{"compound": "TiNb₂CN₂", "space_group": "I4/mmm", "method": "PBEsol", "second-order elastic constant C33 [GPa]": 498.1, "second-order elastic constant C44 [GPa]": 127.7, "ν (Hill average)": 0.261, "longitudinal sound speed in the polycrystalline material [km/s]": 8.428, "v_t (polycrystal) [km/s]": 4.794, "Debye temperature from elastic wave velocities [K]": 727.5}
{"compound": "Mo2Al2C", "space_group": "P63/mmc", "method": "PBEsol", "second-order elastic constant C33 [GPa]": 373.5, "second-order elastic constant C44 [GPa]": 29.20, "ν (Hill average)": 0.327, "longitudinal sound speed in the polycrystalline material [km/s]": 6.249, "v_t (polycrystal) [km/s]": 3.166, "Debye temperature from elastic wave velocities [K]": 435.4}
{"compound": "WInScO₆", "space_group": "P-31c", "method": "PBEsol", "second-order elastic constant C33 [GPa]": 192.8, "second-order elastic constant C44 [GPa]": 73.13, "ν (Hill average)": 0.301, "longitudinal sound speed in the polycrystalline material [km/s]": 6.244, "v_t (polycrystal) [km/s]": 3.332, "Debye temperature from elastic wave velocities [K]": 485.9}
{"compound": "AuAg₃Ca₂", "space_group": "R-3m", "method": "PBEsol", "second-order elastic constant C33 [GPa]": 109.1, "second-order elastic constant C44 [GPa]": 18.02, "ν (Hill average)": 0.368, "longitudinal sound speed in the polycrystalline material [km/s]": 3.565, "v_t (polycrystal) [km/s]": 1.630, "Debye temperature from elastic wave velocities [K]": 198.1}
{"compound": "AgBa₂", "space_group": "I4/mcm", "method": "HSE06", "second-order elastic constant C33 [GPa]": 26.56, "second-order elastic constant C44 [GPa]": 4.13, "ν (Hill average)": 0.293, "longitudinal sound speed in the polycrystalline material [km/s]": 2.213, "v_t (polycrystal) [km/s]": 1.197, "Debye temperature from elastic wave velocities [K]": 111.0}
{"compound": "Mo₃WN₄", "space_group": "P3m1", "method": "HSE06", "second-order elastic constant C33 [GPa]": 679.6, "second-order elastic constant C44 [GPa]": 45.55, "ν (Hill average)": 0.401, "longitudinal sound speed in the polycrystalline material [km/s]": 6.330, "v_t (polycrystal) [km/s]": 2.574, "Debye temperature from elastic wave velocities [K]": 384.0}
{"compound": "CaNiAgSi2", "space_group": "I-4m2", "method": "HSE06", "second-order elastic constant C33 [GPa]": 167.3, "second-order elastic constant C44 [GPa]": 49.62, "ν (Hill average)": 0.307, "longitudinal sound speed in the polycrystalline material [km/s]": 5.542, "v_t (polycrystal) [km/s]": 2.922, "Debye temperature from elastic wave velocities [K]": 377.3}
{"compound": "TiV2MoN4", "space_group": "P3m1", "method": "r2SCAN", "second-order elastic constant C33 [GPa]": 807.6, "second-order elastic constant C44 [GPa]": 240.2, "ν (Hill average)": 0.226, "longitudinal sound speed in the polycrystalline material [km/s]": 9.636, "v_t (polycrystal) [km/s]": 5.733, "Debye temperature from elastic wave velocities [K]": 902.4}
{"compound": "Cu₃CoMg₂", "space_group": "R-3m", "method": "PBEsol", "second-order elastic constant C33 [GPa]": 197.7, "second-order elastic constant C44 [GPa]": 43.30, "frequency of the highest optical mode at Γ in the computed cell [cm^-1]": 327.9, "ν (Hill average)": 0.306, "longitudinal sound speed in the polycrystalline material [km/s]": 5.505, "v_t (polycrystal) [km/s]": 2.911}
{"compound": "ZrHf₃Se₅Te₃", "space_group": "P3m1", "method": "rVV10", "second-order elastic constant C33 [GPa]": 43.52, "second-order elastic constant C44 [GPa]": 11.74, "ν (Hill average)": 0.237}
{"compound": "ScLa₄", "space_group": "I4/m", "method": "PBEsol", "second-order elastic constant C33 [GPa]": 48.41, "second-order elastic constant C44 [GPa]": 26.83, "free-carrier plasma energy averaged over all directions [eV]": 3.557, "free-carrier plasma energy in the ab plane [eV]": 3.343, "Drude plasma frequency for light polarized along c [eV]": 3.951, "ρ_0λ averaged over transport directions [10⁻¹⁶ Ω m²]": 13.31}
{"compound": "Ca3Zn2Ga", "space_group": "P4/mmm", "method": "PBEsol", "second-order elastic constant C33 [GPa]": 64.34, "second-order elastic constant C44 [GPa]": 39.15, "ν (Hill average)": 0.220, "longitudinal sound speed in the polycrystalline material [km/s]": 4.453, "v_t (polycrystal) [km/s]": 2.669, "Debye temperature from elastic wave velocities [K]": 306.6}
{"compound": "NbSn3S8", "space_group": "P-3m1", "method": "rVV10", "second-order elastic constant C33 [GPa]": 34.65, "second-order elastic constant C44 [GPa]": 8.29, "frequency of the highest optical mode at Γ in the computed cell [cm^-1]": 321.5, "ν (Hill average)": 0.289}
{"compound": "AgPtCaGe₂", "space_group": "I-4m2", "method": "PBEsol", "second-order elastic constant C33 [GPa]": 150.1, "second-order elastic constant C44 [GPa]": 30.67, "ν (Hill average)": 0.364, "longitudinal sound speed in the polycrystalline material [km/s]": 3.951, "v_t (polycrystal) [km/s]": 1.829, "Debye temperature from elastic wave velocities [K]": 229.1}
{"compound": "CuCa₂B", "space_group": "R3m", "method": "PBEsol", "second-order elastic constant C33 [GPa]": 47.73, "second-order elastic constant C44 [GPa]": 5.49, "free-carrier plasma energy averaged over all directions [eV]": 3.518, "free-carrier plasma energy in the ab plane [eV]": 4.055, "Drude plasma frequency for light polarized along c [eV]": 2.059, "ρ_0λ averaged over transport directions [10⁻¹⁶ Ω m²]": 18.68}
{"compound": "Ga₂CaSr₃", "space_group": "P4/mmm", "method": "PBEsol", "second-order elastic constant C33 [GPa]": 29.24, "second-order elastic constant C44 [GPa]": 20.00, "free-carrier plasma energy averaged over all directions [eV]": 3.402, "free-carrier plasma energy in the ab plane [eV]": 3.798, "Drude plasma frequency for light polarized along c [eV]": 2.423, "ρ_0λ averaged over transport directions [10⁻¹⁶ Ω m²]": 21.23}
{"compound": "Ga₂ZnSc₃", "space_group": "P4/mmm", "method": "PBEsol", "second-order elastic constant C33 [GPa]": 109.7, "second-order elastic constant C44 [GPa]": 79.72, "free-carrier plasma energy averaged over all directions [eV]": 3.190, "free-carrier plasma energy in the ab plane [eV]": 3.498, "Drude plasma frequency for light polarized along c [eV]": 2.462, "ρ_0λ averaged over transport directions [10⁻¹⁶ Ω m²]": 19.21}
{"compound": "ZrBaSb₂O₈", "space_group": "P-3m1", "method": "PBEsol0", "second-order elastic constant C33 [GPa]": 92.14, "second-order elastic constant C44 [GPa]": 22.54, "ν (Hill average)": 0.321, "longitudinal sound speed in the polycrystalline material [km/s]": 4.570, "v_t (polycrystal) [km/s]": 2.349, "Debye temperature from elastic wave velocities [K]": 301.7}
{"compound": "NiHfSi", "space_group": "P4/nmm", "method": "PBEsol", "second-order elastic constant C33 [GPa]": 342.2, "second-order elastic constant C44 [GPa]": 104.6, "ν (Hill average)": 0.260, "longitudinal sound speed in the polycrystalline material [km/s]": 5.558, "v_t (polycrystal) [km/s]": 3.167, "Debye temperature from elastic wave velocities [K]": 430.1}
{"compound": "GaHf₂As₃", "space_group": "P-4m2", "method": "PBEsol", "second-order elastic constant C33 [GPa]": 231.4, "second-order elastic constant C44 [GPa]": 50.57, "free-carrier plasma energy averaged over all directions [eV]": 4.199, "free-carrier plasma energy in the ab plane [eV]": 4.846, "Drude plasma frequency for light polarized along c [eV]": 2.436, "ρ_0λ averaged over transport directions [10⁻¹⁶ Ω m²]": 19.00}
{"compound": "Zn₂Ca₃Ba", "space_group": "P4mm", "method": "r2SCAN", "second-order elastic constant C33 [GPa]": 35.47, "second-order elastic constant C44 [GPa]": 12.53, "ν (Hill average)": 0.237, "longitudinal sound speed in the polycrystalline material [km/s]": 3.569, "v_t (polycrystal) [km/s]": 2.095, "Debye temperature from elastic wave velocities [K]": 215.1}
{"compound": "Ti₂HfS₄Se₂", "space_group": "P-3m1", "method": "rVV10", "second-order elastic constant C33 [GPa]": 43.78, "second-order elastic constant C44 [GPa]": 11.27, "ν (Hill average)": 0.243}
{"compound": "In₄PSb₃", "space_group": "R3m", "method": "PBEsol", "second-order elastic constant C33 [GPa]": 87.32, "second-order elastic constant C44 [GPa]": 19.50, "ν (Hill average)": 0.299, "calculated Vickers hardness (empirical relation) [GPa]": 3.259, "longitudinal sound speed in the polycrystalline material [km/s]": 3.698, "v_t (polycrystal) [km/s]": 1.979}
{"compound": "Rh₂LaSi₂N", "space_group": "I4/mmm", "method": "HISS", "second-order elastic constant C33 [GPa]": 380.8, "second-order elastic constant C44 [GPa]": 81.59, "ν (Hill average)": 0.297, "longitudinal sound speed in the polycrystalline material [km/s]": 6.495, "v_t (polycrystal) [km/s]": 3.492, "Debye temperature from elastic wave velocities [K]": 465.4}